Simulation summary

compound; space group; case; method; remark; result
InGaZnO4 in the amorphous phase; -; "O atom (bonded to 2 Ga and 1 Zn; 2.53 Å from the defect) at interstitial H (charge -1; as a hydroxyl; nearest metals Zn at 2.2 Å, Ga at 2.4 Å, Ga at 2.6 Å, In at 2.7 Å and Ga at 3.1 Å)"; LAK on r2SCAN geometries; "such values missed their lab check; a learned potential made the glass; the structure isn't a minimum in HSE06; metals trap two of the electrons, and in HSE06 such forms are almost never as stable as charge +1; includes a lasting rearrangement of the glass; the sign means little, as η is near 1"; C_Q(¹⁷O) -5.43 MHz
clean AlN(10-10); -; "surface N atom (bonded to H and 3 Al; level with the adsorbate-free surface's top heavy atom) beside reacted HBr (split into Br (on Al) and H (on N)), areal coverage of 1.08 per square nanometer"; HSE06 ΔSCF on r2SCAN+rVV10 geometries; "its lab check passed, but had no case like this; other products may be lower"; "N 1s XPS binding energy referred to the vacuum level of the surface before adsorption and calibrated to a single measured peak 402.23 eV; XPS chemical shift of N 1s from the substrate component 1.10 eV"
bare TiN(100); -; "Cl atom (bonded to Si, and to Ti of the surface; Cl-Si 2.12 Å, Cl-surface Ti 2.77 Å) of intact adsorbed Si(nPr)Cl3, coverage 0.86 per nm²"; PBEsol ΔSCF on r2SCAN+rVV10 geometries; "not checked against measurements; at best metastable, as a reacted form is lower; a bond of the surface opens"; core-level Cl 2p3/2 binding-energy shift (relative to Cl bonded to Si in gaseous Si(nPr)Cl3, after adding the adsorbate-free surface's work function) -2.86 eV
gaseous tetrakis(diethylamido)titanium (Ti(NEt2)4); -; "C atom (bonded to 2 H, N and C; one of 8 alike), isolated-molecule calculation"; PBEsol ΔSCF on r2SCAN+rVV10 geometries; -; "binding energy Eb of the carbon 1s level with respect to the vacuum level on a scale anchored to one measured peak 290.65 eV; C 1s core-level shift with respect to C bound to 4 H atoms in gaseous CH4 -0.19 eV"
amorphous Si3N4 with 4.3 NH2 and 4.3 NH per nm²; -; "MoO2Cl2 adsorbed on a full inhibitor layer of benzotriazole (bound by benzotriazole + NH2* → C6H4N3* + NH3; 3.4 per nm²), less one molecule per cell,, 1.16 nm² cell"; transition-state theory on HSE06-D3(BJ)//r2SCAN+rVV10; "not checked against measurements; one patch of a glass that a learned potential made; the slab has a lower form; with estimated vibrations"; "activation energy for molecular desorption from the Arrhenius equation at 400 °C 1.26 eV; lg(k_des/s⁻¹), molecular desorption, T = 250 °C 5.2; lg(k_des/s⁻¹), molecular desorption, T = 400 °C 7.9; lg(k_des/s⁻¹), molecular desorption, T = 550 °C 9.6"
amorphous SiO2 with 4.1 OH per nm²; -; "reaction O-H* + Ru(EtCp)2 → O-Ru(EtCp)* + EtCpH (Ru(EtCp)2 = bis(ethylcyclopentadienyl)ruthenium) at a full inhibitor layer of bis(dimethylamino)dimethylsilane (bound by SiMe2(NMe2)2 + H* → SiC4H12N* + C2H7N; 2.1 per nm²), less one molecule per cell,, 1.45 nm² cell"; optB88-vdW//r2SCAN+rVV10; "not checked against measurements; one patch of a glass that a learned potential made; the reference layer relaxed to a lower form; the slab has a lower form"; "ΔE‡ relative to the separated reactants 0.76 eV; reaction barrier from the adsorbed state 2.06 eV; reaction energy to the adsorbed products, relative to the separated reactants 0.15 eV; reaction energy to the fully separated products, referenced to the separated reactants 1.79 eV"
Ni2Al3; P-3m1; Al on Ni's site; RPBE + dilute-defect thermodynamics; not checked against measurements; effective energy of formation of the defect at low temperature, stoichiometric crystal 0.56 eV
crystalline InGaZnO4 (R3m) containing 4.9×10²⁰ cm⁻³ of substitutional Si on 4% of the In positions; -; Ga and Zn on separate crystal planes, periodically arranged neutral dopants, cell fixed to the undoped r2SCAN one, spin-orbit interaction omitted; TASK on r2SCAN geometries; the same calculation in HSE06 missed its lab check; "calculated change in Eg on adding as many electrons to the undoped host in jellium -0.011 eV; shift of the absorption edge to higher energy in the dopant-free host with the same number of extra electrons in jellium 0.714 eV; Drude effective mass of the pure host with as many conduction electrons on a homogeneous positive background 0.367 mₑ; unscreened plasma energy Ep of the undoped host with an equal conduction-electron density on a uniform positive background 1.36 eV"
La-doped wurtzite AlN with La on 8.33% of cation sites; -; (0001) epitaxial film, +3% biaxial strain, alloy modeled by one Al44La4N48 SQS; r²SCAN; the same calculation in r2SCAN+rVV10 missed its lab check; electromechanical coupling coefficient k_t² 13.4 %
polar orthorhombic (Pca21) ZrO2 with Y on 12.5% of the cation sites and compensating vacancies on 3.12% of the O sites; -; (001) film at +2% biaxial strain, one quasi-random Zr28Y4O62 cell, single domain, axis 1 the long one and 3 along the polarization as counted from fluorite; DFT-LDA; "not checked against measurements; a more distorted form of the stress-free polar phase is lower"; "C44 70 GPa; C55 65 GPa; C66 90 GPa"
(010)-oriented β-Ga2O3 with a hydroxylated surface (terminal OH: 5.8 × 10¹⁴ cm⁻², bridging OH: 5.8 × 10¹⁴ cm⁻²); -; "surface Ga atom (bonded to 5 O, and to N of the adsorbate; 1.7 Å below the adsorbate-free surface's top heavy atom) beside the adsorbed product of the step O-H* + Hf(NMe2)4 → O-Hf(NMe2)3* + HNMe2, areal coverage of 0.73 per square nanometer"; r2SCAN+rVV10; the product may have lower forms; "smallest bonded Ga–O distance 1.92 angstrom; longest Ga–O bond length 2.13 angstrom; substrate–adsorbate bond distance d(Ga–N) 2.04 angstrom"
HCl_ads + O_ads -> OH_ads + Cl_ads on CoSi2(110) (mixed Co/Si-terminated); -; -; harmonic transition-state theory on RPBE//rev-vdW-DF2; a lower minimum lies just before the saddle; "log10 of the forward reaction rate per site in s⁻¹ at unit coverages and 200 °C 12.6; log10 of the forward reaction rate per site in s⁻¹ at unit coverages and 300 °C 12.4; log10 of the forward reaction rate per site in s⁻¹ at unit coverages and 400 °C 12.2"
NH2 adsorbed on Ru(0001) precovered with 1.9 chd per nm²; -; 1.59 nm² cell, chd: 1,3-cyclohexadiene; rev-vdW-DF2; "this method missed its lab check on clean surfaces; the clean surface's cell may differ in width"; adsorption energy relative to that on the clean surface (positive = destabilized) 0.11 eV
nickel monoaluminide (NiAl); Pm-3m, no. 221; freestanding 0.46-nm-diameter nanowire oriented along the [100] direction, 4 atoms per unit cell, composition Al2Ni2; RPBE on rescaled r2SCAN geometries; "not checked against measurements; the relaxation wasn't fully converged"; "energy ΔE above the bulk crystalline phase (T = 0 K) 1.315 eV/atom; excess energy per unit nominal surface area at 0 K 1.98 J m⁻²"
clean (111) facet of Cu; -; "reaction Ru(EtCp)2 → C14H17Ru* + H* (by C-H scission; Ru(EtCp)2 = bis(ethylcyclopentadienyl)ruthenium) at a full inhibitor layer of iodoethane (bound by EtI → C2H5* + I*; 2.7 per nm²), 1.48 nm² supercell, gas pressure 10 Pa"; transition-state theory on optB88-vdW//r2SCAN+rVV10; "not checked against measurements; with estimated vibrations"; "Arrhenius activation energy at 250 °C, relative to the adsorbed state 1.76 eV; log10 of the rate constant from the adsorbed state in s⁻¹ at 250 °C -3.1; log10 of the rate constant of the reverse reaction in s⁻¹ at 250 °C 10.2; log10 γ (γ = reaction probability per collision) at 250 °C -14.0"
non-crystalline In–Ga–Zn oxide with [In]:[Ga]:[Zn] = 1:4:1; -; "In atom (bonded to 4 O; to 5 O without the defect; 2.72 Å from the defect) at an O vacancy (charge +2; the missing O was bonded to 1 In and 2 Ga; nearest metals Ga at 2.6 Å, In at 2.7 Å, Ga at 3.1 Å, Ga at 3.3 Å and Zn at 3.4 Å)"; LAK on r2SCAN geometries; "such values missed their lab check, which had only other elements; a learned potential made the glass; includes a lasting rearrangement of the glass"; ¹¹⁵In quadrupole coupling C_Q (eQV_zz/h) 240 MHz
hcp Ru(0001) / 11 atomic planes of N-terminated rock-salt TiN(111) / hcp Ru(0001) junction; -; lowest layer named first, shared in-plane supercell holding 9:7:9 surface cells, peak strain 1.6%, angle between close-packed rows across the lower interface 19°, across the upper 19°; r²SCAN; "this method missed its lab check; an idealized interface"; W_adh (TiN/upper Ru) 2.58 J m⁻²
reaction Ni(Me-amd)* → Ni(CH3NC(CH3)NCH2)* + H* on Ni/Si-terminated NiSi(111); -; Me-amd: N,N'-dimethylacetamidinate; optB88-vdW//rev-vdW-DF2; this method puts whole depositions too far uphill; reaction energy E_rxn, non-interacting separate adsorbates -0.41 eV
hexagonal germanium dioxide; -; F-for-O substitution, charge -1, atom: Ge with 3 O at 1.79 to 1.86 Å, 1 F at 1.88 Å and 1 Ge at 2.48 Å, 1.3 Å from the defect; HSE06 ΔSCF on r2SCAN geometries; such values missed their lab check; EB(Ge 2p) − EB(Ge 2p, perfect crystal) -1.33 eV
one Mg atom on free-standing single-layer h-BN with a tetravacancy (one N and its three neighbours) where O replaces each of the 6 rim atoms; -; -; HSE06+rVV10 on r2SCAN+rVV10 geometries; "the same calculation in r2SCAN+rVV10 missed its lab check; the saddle is unconfirmed"; "saddle-point energy for passing through, measured from the free-atom limit 0.79 eV; ETS for penetration vs. adatom on the pristine sheet 0.95 eV"
cation-codoped polar orthorhombic HfO2 containing Y (6.25% of cation sites) and Ta (6.25% of cation sites); -; stress-free, one Hf28Y2Ta2O64 SQS, monodomain, 1 = long axis, 3 = polarization direction with fluorite as the nonpolar reference; r2SCAN+rVV10; not checked against measurements; "e33 -1.43 C m⁻²; e31 -1.63 C m⁻²; e32 -1.46 C m⁻²; e15 -0.23 C m⁻²; e24 0.67 C m⁻²"
monoclinic ZrO2; P21/c; B on O's site, on the 4e site with 3 Zr + 1 O neighbours at a mean 2.21 Å; r²SCAN; -; "shortest B–O separation, defect charge +5 1.38 angstrom; displacement of B from the lattice site in charge state +5 2.47 angstrom; shortest B–O separation, defect charge 0 1.47 angstrom; displacement of B from the lattice site in charge state 0 1.19 angstrom; shortest B–O separation, defect charge -1 1.51 angstrom; displacement of B from the lattice site in charge state -1 1.20 angstrom"
SiCl3CH3 adsorbed on the Si-terminated TaSi2(10-12) surface; -; -; optB88-vdW//rev-vdW-DF2; the same calculation in rev-vdW-DF2 missed its lab check on binding energies; "harmonic free energy of adsorption at 10 Pa and 200 °C 0.67 eV; harmonic free energy of adsorption at 10 Pa and 300 °C 0.91 eV; harmonic free energy of adsorption at 10 Pa and 400 °C 1.14 eV"
reaction [Co(H2O)6]³⁺ + H2PO4⁻ ⇌ [Co(H2PO4)(H2O)5]²⁺ + H2O in aqueous solution; -; ligand, in any protonation state: phosphate; ωB97M-V/SMD//B3LYP-D4 with 12 explicit outer waters plus a DLPNO-CCSD(T) correction found without them; "the same calculation in ωB97M-V/SMD missed its lab check; the method's mean absolute error on like measurements is 2.3 log units; a structure keeps a stray imaginary mode"; base-10 logarithm of the binding constant K at 25 °C 3.7
non-crystalline In–Ga–Zn oxide with [In]:[Ga]:[Zn] = 1:1:4; -; "O atom (bonded to 1 In, 1 Ga and 2 Zn; 3.96 Å from the defect) at interstitial H (charge -1; as a hydroxyl; nearest metals Zn at 2.4 Å, Zn at 2.4 Å, Ga at 3.1 Å, In at 3.4 Å and Ga at 3.4 Å)"; r²SCAN; "not checked against measurements; a learned potential made the glass; metals trap two of the electrons, and in HSE06 such forms are almost never as stable as charge +1; without the cell's charged background, about 0.2 eV higher per unit of positive charge; with the core hole its sign may differ"; "initial-state oxygen 1s core-electron binding energy minus its mean value in the film without defects 0.80 eV; change in the atom's initial-state O 1s binding energy on introducing the defect 0.06 eV"
amorphous In-Zn oxide (In:Zn = 1:3); -; "O atom (bonded to 1 In and 3 Zn; 2.63 Å from the defect) at an O vacancy (charge +2; the missing O was bonded to 3 In and 1 Zn; nearest metals In at 2.0 Å, In at 2.2 Å, In at 2.6 Å, Zn at 2.8 Å and Zn at 2.9 Å)"; LAK on r2SCAN geometries; "such values missed their lab check; a learned potential made the glass; includes a lasting rearrangement of the glass"; C_Q(¹⁷O) 2.48 MHz
silver (Ag); Fm-3m, no. 225; freestanding 0.47-nm-diameter nanowire oriented along the [111] direction, periodic cell of 7 atoms, current parallel to the wire, at 300 K; r²SCAN; "not checked against measurements; magnetic here, unlike the bulk, perhaps spuriously; another spin state competes; very sensitive to the Fermi level"; "conductance in the ballistic limit (Fermi energy shifted by -0.2 eV) 1.40 G₀; conductance in the ballistic limit (Fermi energy shifted by -0.1 eV) 1.73 G₀; conductance in the ballistic limit (Fermi energy shifted by +0.1 eV) 1.01 G₀; conductance in the ballistic limit (Fermi energy shifted by +0.2 eV) 1.13 G₀"
(2×1)-reconstructed Si0.5Ge0.5(100) with each dimer atom capped by a single H; -; "C atom (in C12H15Ru; bonded to H, 2 C and Ru; one of 7 alike) of reacted (benzene)(1,3-cyclohexadiene)ruthenium (turned into C12H15Ru (with H from the slab, on Si)), areal coverage of 0.82 per square nanometer"; r2SCAN ΔSCF on r2SCAN+rVV10 geometries; "its lab check passed, but had no case like this; one random arrangement of the alloy; other products may be lower"; C 1s XPS binding energy referred to the vacuum level of the surface before adsorption and calibrated to a single measured peak 289.36 eV
gas-phase addition of NH3 to iridium mono(acetylacetonate) affording IrH(acac)(NH2); -; acac: acetylacetonate; r2SCAN-D4//ωB97X-D3(BJ); the same calculation in ωB97M-V missed its lab check on transition metals' reaction enthalpies; ΔH of reaction at 298 K -218.8 kJ mol⁻¹
WSe2 (2H polytype, P63/mmc) containing 6.7×10²⁰ N atoms per cm³ on 2.08% of its Se lattice sites; -; non-SOC calculation, bulk layered phase, ordered array of charge-neutral dopants, undoped lattice constants from r2SCAN+rVV10; TASK on r2SCAN+rVV10 geometries; "not checked against measurements; its carriers are neither clearly free nor bound; the valence band edge is ill-defined"; "calculated mean energy of the in-gap dopant band (minority spin, VBM = 0) 0.09 eV; calculated bottom of the in-gap minority-spin impurity band, measured from the valence band maximum -0.03 eV; calculated energy from the top of the valence band to the top of the minority-spin impurity band within the bandgap 0.27 eV; minority-spin (↓) in-gap IB filling 26 %; N-projected weight of the in-gap impurity band (minority spin) 12 %; weight on the first coordination shell of N of the minority-spin impurity band (IB) within the bandgap 16 %"
gaseous BiI; -; name: bismuth monoiodide; PBE0-D3(BJ)//ωB97X-D3(BJ); "not checked against measurements; a ground state's spin is unsure"; adiabatic electron affinity 1.74 eV
In2O3 in the amorphous phase; -; In atom (bonded to 6 O at 2.10 to 2.27 Å), non-defective cell, melt-quench realization 2; LAK on r2SCAN geometries; "such values missed their lab check, which had only other elements; a learned potential made the glass; the sign means little, as η is near 1"; ¹¹⁵In quadrupole coupling C_Q (eQV_zz/h) -128 MHz